DFT results

## single Bi atom on freestanding h-BN monolayer with a 21.8° tilt grain boundary of pentagon-heptagon (5-7) pairs containing B-B bonds, transition state for permeation through the layer
r²SCAN+rVV10 results
vertical displacement from the sheet midplane, upward positive: 0.31 angstrom
atoms-in-molecules (AIM) charge on Bi: 0.25 e
μ_Bi (Hirshfeld): 0.06 Bohr magnetons
total magnetisation: 1 Bohr magnetons
distance of closest approach between Bi and N atoms: 2.09 angstrom
distance of closest approach between Bi and B atoms: 2.10 angstrom

## Ge-doped polar orthorhombic ZrO2 (Pca2₁) with Ge on 6.25% of cation sites, (001)-oriented film at 0% epitaxial strain, biaxial, one Zr30Ge2O64 special quasirandom structure, uniform switching through the t-phase
DFT (LDA) results
remark: the same calculation in r2SCAN+rVV10 missed its lab check; real films switch at far lower fields
intrinsic Ec from the steepest slope of the path (forward): 9.7 MV/cm
intrinsic coercive field from max. dE/dP along the path, backward switching: 7.5 MV/cm